According to transition-state theory on HSE06-D3(BJ)//r2SCAN+rVV10, bis(tert-butylimido)bis(dimethylamido)molybdenum adsorbed on a full inhibitor layer of butylphosphonic acid (bound by BuPO3H2 + OH* → PC4H10O3* + H2O; 3.4 per nm²) on amorphous SiO2 with 4.1 OH per nm² (1.45 nm² cell, gas at 10 Pa) (remark: not checked against measurements; one patch of a glass that a learned potential made; the slab has a lower form; with estimated vibrations) has a common logarithm of the fraction of sites occupied by the intact molecule at equilibrium at 250 °C, disregarding reactions of -7.2.

According to RPBE//rev-vdW-DF2, CH3N(CH)CH adsorbed on Mo(110) (remark: the same calculation in rev-vdW-DF2 missed its lab check) has an energy of formation from CH4(g), NH3(g) and H2(g) of 3.82 eV.

At the collision theory for hard spheres 5 Å across level, the vapor-phase conversion of Ru(C6H6) into RuH(C6H6)I via HI oxidative addition (remark: not checked against measurements; no saddle was found, and the real rate may be far lower; needs a change of spin, so may be far slower; may be far slower at low pressure) shows a singlet-channel upper bound on log₁₀[k_∞(100 °C)/(cm³ molecule⁻¹ s⁻¹)] of -9.6, a singlet-channel upper bound on log₁₀[k_∞(200 °C)/(cm³ molecule⁻¹ s⁻¹)] of -9.5, a singlet-channel upper bound on log₁₀[k_∞(300 °C)/(cm³ molecule⁻¹ s⁻¹)] of -9.5 and a singlet-channel upper bound on log₁₀[k_∞(400 °C)/(cm³ molecule⁻¹ s⁻¹)] of -9.5.

At the rev-vdW-DF2 on r2SCAN+rVV10 geometries level, one Sn adatom on free-standing monolayer h-BN with a four-atom hole (one N and its three neighbours) whose 6 rim atoms are replaced by O (remark: the same calculation in r2SCAN+rVV10 missed its lab check) shows an E_b at the lowest-energy site, relative to the free atom (positive = bound) of 0.51 eV, an E_TS (through-sheet penetration, free atom = 0) of 0.64 eV, an energy at the most stable site relative to an adatom on the pristine sheet of 0.01 eV and an energy at the top of the pass-through path measured from the adatom state on the pristine monolayer of 1.15 eV.

At the r2SCAN ΔSCF on r2SCAN+rVV10 geometries level, a C atom (bonded to 3 H and Si; one of 3 alike) of intact adsorbed SiMe3(OMe) on pristine RuAl (110) facet (areal coverage of 1.00 per square nanometer) (remark: its lab check passed, but had no case like this; at best metastable, as a reacted form is lower; the hole is probably overscreened in this small cell; a charge-transfer final state, so the main line may lie higher) shows a C 1s binding energy (referenced to the Fermi level, calibrated to one measured line) of 285.30 eV.

According to r2SCAN + Landauer transport, the hcp Ru(0001) / CrB-type HfAl(001) junction (listed from the bottom up, matched at 8:3 surface cells, strained by up to 2%, close-packed rows parallel) (remark: this method missed its lab check on sharp joins of pure metals; an idealized interface; it has moments that may be an artifact) has an area-specific resistance of 2.66 fΩ m², a R̄ (incident from bottom Ru) of 85.6 %, a R̄ for electrons incident from the upper HfAl of 42.3 % and an area-normalised Landauer conductance, G/A of 0.2403 ×10¹⁵ S/m².

At the HSE06 level, a near-interface Si dangling bond with three Si back-bonds at HfO2/Si(001) (0.7 Å into the Si from interface 2, the lower (001) face of Si against HfO2, total charge 0, reaction: Si• + NH3 → Si-NH2 + H) (remark: one path at one site in one model; the released atom ends up bonded, not free; not checked against measurements) shows an E_FS − E_IS of -0.08 eV.

At the RPBE on rescaled r2SCAN geometries level, a free-standing [100] nanowire (d = 1.27 nm) of aluminum [Fm-3m] (32 atoms in one repeat length) (remark: this method missed its lab check on elements' work functions) shows an electron work function of 4.16 eV.